The complex formed by Hf-site Sc and Hf-site Y in m-HfO2 (ground-state configuration in each charge state) was studied in DFT-HSE06 (remark: not checked against measurements), where its change in formation energy at a hydrostatic volume change of -1.5% (charge 0) equals 156 meV, its change in formation energy at a hydrostatic volume change of +1.5% (charge 0) equals -144 meV, its change in formation energy at -2% biaxial strain in the (001) plane (charge 0) equals 232 meV, its change in formation energy at +2% biaxial strain in the (001) plane (charge 0) equals -285 meV, its change in formation energy at -1% strain under uniaxial stress along [100] (charge 0) equals 75 meV and its change in formation energy at +1% strain under uniaxial stress along [100] (charge 0) equals -75 meV.
The complex formed by Si-site Sn and F at an interstitial site in α-quartz SiO2 (ground-state configuration in each charge state) was studied in DFT-HSE06 (remark: the supercell may bias an open shell's anisotropy; not checked against measurements), where its change in formation energy at a hydrostatic volume change of -1.5% (charge 0) equals 99 meV, its change in formation energy at a hydrostatic volume change of +1.5% (charge 0) equals -98 meV, its change in formation energy at -2% biaxial strain in the (001) plane (charge 0) equals 316 meV and its change in formation energy at -1% strain under uniaxial stress along [100] in the most favourable orientation (charge 0) equals 48 meV.
The complex formed by substitutional Ga and substitutional Sb in Si (ground-state configuration in each charge state) was studied in DFT-HSE06, where its change in formation energy at a hydrostatic volume change of -1.5% (charge 0) equals 134 meV, its change in formation energy at a hydrostatic volume change of +1.5% (charge 0) equals -131 meV, its change in formation energy at -2% biaxial strain in the (001) plane in the most favourable orientation (charge 0) equals 222 meV, its change in formation energy at +2% biaxial strain in the (001) plane in the most favourable orientation (charge 0) equals -223 meV, its change in formation energy at -1% strain under uniaxial stress along [110] in the most favourable orientation (charge 0) equals 50 meV and its change in formation energy at +1% strain under uniaxial stress along [110] in the most favourable orientation (charge 0) equals -54 meV.
Within DFT-HSE06, the complex formed by Si-site Mg and C-site S in 4H-SiC (ground-state configuration in each charge state) (remark: not checked against measurements) is found to have a change in formation energy at a hydrostatic volume change of -1.5% (charge +1, Fermi level at the valence band top) of 336 meV, a change in formation energy at a hydrostatic volume change of +1.5% (charge +1, Fermi level at the valence band top) of -331 meV, a change in formation energy at -2% biaxial strain in the (001) plane (charge +1, Fermi level at the valence band top) of 1010 meV, a change in formation energy at +2% biaxial strain in the (001) plane (charge +1, Fermi level at the valence band top) of -843 meV, a change in formation energy at -1% strain under uniaxial stress along [100] in the most favourable orientation (charge +1, Fermi level at the valence band top) of 223 meV and a change in formation energy at +1% strain under uniaxial stress along [100] in the most favourable orientation (charge +1, Fermi level at the valence band top) of -187 meV.